Simulation summary

Calculations on Li16BeFe8B7O32 in #5 with HSE (remark: the magnetic order is undecided) yield a net moment of 0.0 μB per atom.
With r2SCAN+rVV10, we obtain for the (10-17) surface of TlLuTe2 in R-3m a surface energy of 0.4 J/m².
With r²SCAN, we obtain for Ta9Nb18CoB36 in #44 (no spin) a volume of 10 Å³ per atom.
With r²SCAN, we obtain for Zr2As3Se in #129 a net moment of 0.0 μB per atom.
Calculations on Hf3Ge2 in #127 with r²SCAN yield a shear modulus of 93 GPa and a Young's modulus of 230 GPa.
With r²SCAN, we obtain for NbPt2Zn in #123 a net moment of 0.0 μB per atom.
With r2SCAN+rVV10, we obtain for Lu2B4O9 in P-1 a net moment of 0.0 μB per atom.
Calculations on Ca3GeN3 in #148 with HSE yield a theoretical band gap of 1.2 eV.
Calculations on Cd4BeTe5 in I-4 with HSE yield a theoretical least direct gap of 1.92 eV and a theoretical band gap with spin-orbit coupling of 1.62 eV.
Calculations on Mg2CdTeO6 in R3 with r²SCAN yield a density of 5.60 g/cm³, an energy above competing phases of 24 meV/atom and a cohesive energy of 4.36 eV/atom.
Calculations on a (112)-oriented surface of PrMg6Si2 in #123 with RPBE yield an adsorption energy of whole NH3 in RPBE of -0.62 eV.
Calculations on a (201)-oriented surface of Mg2Pd5Sn in #55 with r²SCAN yield a work function of 4.5 eV.